Computed values

With r²SCAN+U, we obtain for barium nickel tetrafluoride in Cmc2_1, no. 36 a calculated density of 5.16 g/cm3 and an E_hull (compound itself excluded from the hull) of 2 meV per atom.

With r²SCAN+rVV10, we obtain for the (120) surface of Al2SiTe in Pna21 a valence band maximum below the vacuum level of 5.26 eV.

With DFT (r2SCAN), we obtain for Ge2 Ho1 Rh2 in I4/mmm, no. 139 (remark: 4f moments left out) a net magnetization of 0.00 μB per atom.

Calculations on Be1 Cd1 P4 Si2 in I-4, no. 82 with r²SCANh yield a net magnetization of 0.00 μB per atom.

Calculations on Pt2 Sc1 in Fd-3m, no. 227 with DFT (r2SCAN) yield a calculated density of 13.87 g/cm3, an E_hull (compound itself excluded from the hull) of 206 meV per atom, a cohesive energy of the solid of 6.14 eV/atom and a density of states at the Fermi level of 0.82 per eV per atom.

Calculations on the (111) surface of LaGe in Cmcm with DFT (r2SCAN) yield a work function φ of 3.13 eV.

Calculations on a (1 0 -2)-oriented surface of O18 Ti11 in P1, no. 1 with DFT (r2SCAN) yield a surface energy γ of 1.21 J m⁻².

With r²SCAN+rVV10, we obtain for Ag1 Al1 Se4 Zn2 in I-42m, no. 121 a lattice thermal conductivity along the a axis at 300 K from the Boltzmann transport equation with r2SCAN of 3.15 W/mK, a lattice thermal conductivity along the b axis at 300 K (BTE, r2SCAN) of 3.15 W/mK, a phonon thermal conductivity along the c axis at 300 K from r2SCAN Boltzmann transport calculations of 2.70 W/mK, a r2SCAN BTE mean free path Λ_50 at 50% thermal conductivity accumulation at 300 K of 49.6 nm, an average lattice thermal conductivity κ_L at 300 K without isotope scattering (Boltzmann transport equation, r2SCAN) of 3.04 W/mK and a four-phonon contribution to the total scattering rate of heat-carrying phonons at 300 K (BTE, r2SCAN) of 24.0 %.